bare (110) face of molybdenum, reaction [C4H9S]* + Al(iBu)3 → iBu* + [C4H9S]Al(iBu)2 (Al(iBu)3 = triisobutylaluminium) at a full inhibitor layer of butanethiol (bound by BuSH → C4H9S* + ½ H2; 5.9 per nm²), 10 Pa gas pressure, 1.54 nm² cell / transition-state theory on r2SCAN+rVV10 (remark: not checked against measurements; an inhibitor lifts off the surface, over an unknown barrier; from a constrained structure, not a true saddle; with estimated vibrations) / log10(A / s⁻¹) for the reaction from the adsorbed state at 250 °C 11.9 / log10 k_fwd (k_fwd in s⁻¹, adsorbed reactant) at 250 °C -49.8
non-crystalline Al₂O₃ with 7.2 surface OH groups per square nanometer, MoO2Cl2 adsorbed on a full inhibitor layer of pinacolborane (bound by HBpin + H* → BC6H12O2* + H2; 2.7 per nm²), lateral cell area: 1.11 nm² / transition-state theory on ωB97M-V//r2SCAN+rVV10 (remark: not checked against measurements; one patch of a glass that a learned potential made; the slab has a lower form; with estimated vibrations) / kB T² d ln k_des/dT for molecular desorption at 400 °C 0.52 eV / log10 of the molecular desorption rate constant in s⁻¹ at 250 °C 11.4 / log10 of the molecular desorption rate constant in s⁻¹ at 400 °C 12.5 / log10 of the molecular desorption rate constant in s⁻¹ at 550 °C 13.2
bare (110) face of copper, tetrakis(dimethylamido)hafnium adsorbed on a full inhibitor layer of aniline (bound by aniline → C6H6N* + ½ H2; 3.7 per nm²), lateral cell area: 1.08 nm² / transition-state theory on optB88-vdW//r2SCAN+rVV10 (remark: not checked against measurements; with estimated vibrations) / kB T² d ln k_des/dT for molecular desorption at 250 °C 0.90 eV / log10 of the molecular desorption rate constant in s⁻¹ at 150 °C 8.3 / log10 of the molecular desorption rate constant in s⁻¹ at 250 °C 10.4 / log10 of the molecular desorption rate constant in s⁻¹ at 350 °C 11.8
monoclinic HfO₂(001) (aminated, bridging NH₂: 3.8 nm⁻², bridging OH: 3.8 nm⁻²), reaction O-H* + MoOCl4 → O-MoOCl3* + HCl, lateral cell area: 1.06 nm² / HSE06-D3(BJ)//r2SCAN+rVV10 (remark: r2SCAN+rVV10 missed its lab check on barriers; a higher saddle may lie on the way; an unconfirmed saddle; the slab has a lower form) / activation barrier relative to the adsorbed state 0.39 eV / ETS relative to the separated reactants -1.15 eV